First-principles data

r²SCAN run on orthorhombic Au2Ir2Sc5 in Cmce, 193Ir Mössbauer spectrum finished: QS(Ir) = -2.54 mm/s, EFG V_zz (Ir) = -15.1 ×10²¹ V/m², asymmetry parameter η of the Ir EFG tensor = 0.74
r2SCAN with HSE06 band edges run on tetragonal Be2SrN2 in I4/mcm, O replacing N (ON), under the most favorable growth conditions for the defect (remark: further charges may be stable) finished: defect formation enthalpy with the Fermi energy at midgap = -0.41 eV
r2SCAN + spin-orbit coupling run on Mn-cordierite (Al4Mn2Si5O18) finished: magnetocrystalline anisotropy coefficient = 0.0016 MJ/m³, MAE = 0.0020 meV per magnetic atom
r²SCAN run on Sc0.7Ga0.3O1.5 on top of GaN (remark: a learned potential made the glass) finished: mass density of the insulator = 4.095 g/cc, ε_∞ of the gate dielectric = 3.966
r2SCAN+rVV10 run on Ba2AgP3 in Fmmm finished: asymmetry parameter η of the Ag EFG tensor = 0.79
r2SCAN with HSE06 band edges run on orthorhombic LaV2O9I in Pbcm, Mo replacing vanadium (Mo_V), 4d site at (0.18, 0.77, 0.25) (remark: further charges may be stable) finished: (1+/0) defect level above the top of the valence band = 3.15 eV, (1+/0) defect level below the bottom of the conduction band = 0.80 eV
HSE06 + spin-orbit coupling run on Y2ZrO5 in Pnma, electrons finished: S (300 K, doping 1e+21 cm⁻³) = -24 μV/K
r2SCAN + spin-orbit coupling run on orthorhombic CuPt3Mn2 in Pmmm finished: orbital contribution to the Mn magnetic moment with spins oriented along the c axis = 0.028 μ_B, m_L(Mn) with spins along the a direction = 0.024 μ_B
r2SCAN+rVV10 run on HgTl2S in R3m finished: EFG V_zz (Hg) = -4.49 ×10²¹ V/m², asymmetry parameter η of the Hg EFG tensor = 0.00, Hg quadrupolar coupling magnitude = 42.0 MHz, maximum mercury nuclear quadrupole resonance (NQR) frequency = 21.0 MHz
r2SCAN + spin-orbit coupling run on orthorhombic In4IrBa in Pmma, free carriers (electrons) (remark: The undoped crystal's own electrons and holes change the coefficient by 10 μV/K or more up to 10²¹ per cm³ at 300 K, up to 10²¹ at 600 K and up to 10²¹ at 900 K, and the second set's often at heavier doping and lower temperature too. Those values, of which some even have their sign reversed, hang on the overlap, and on giving electrons and holes the same relaxation time. HSE06 gives these bands no gap) finished: S (300 K, doping 1e+20 cm⁻³) = 7 μV/K, S (300 K, doping 1e+21 cm⁻³) = 8 μV/K
PBEsol on HSE06 bands run on wurtzite aluminum nitride, free carriers (electrons) finished: drift mobility μ_a along a at T = 300 K = 890 cm2/V·s, carrier drift mobility in the c direction at 300 K = 550 cm2/V·s
r²SCAN run on orthorhombic PtIr6W5 in Immm finished: EFG V_zz (Pt) = -4.66 ×10²¹ V/m², asymmetry parameter η of the Pt EFG tensor = 0.23